Calculated properties

When an aluminum-site vacancy next to germanium at the aluminum position (VAl–GeAl) in α-Al2O3 (charge 0, spin 1, about C1 symmetry, nucleus: Al with 6 O at 1.82 to 2.00 Å, 1.93 Å from the atom with the most spin) is calculated with hybrid DFT (HSE06) (remark: the ground state is unsure), the ²⁷Al quadrupolar coupling constant is 3.36 MHz, the asymmetry parameter η is 0.58, the Voronoi atomic spin population ρ is -0.006 electrons, the spin-up minus spin-down s occupation in the atom's PAW sphere is -0.003 electrons, the local p-channel spin population (PAW-sphere projection) is -0.004 electrons and the Nd↑ − Nd↓ in the atom's PAW sphere is -0.001 electrons.
When oxygen at the nitrogen position (ON) in wurtzite AlN (charge 0, spin 1/2, about Cs symmetry, nucleus: Al with 4 N at 1.87 to 1.90 Å, 3.12 Å from the atom with the most spin, mean of 2 alike) is calculated with PBEsol on HSE06 geometries (remark: this charge is never the stable one), the ²⁷Al quadrupolar coupling constant is 1.87 MHz and the Voronoi atomic spin population ρ is 0.012 electrons.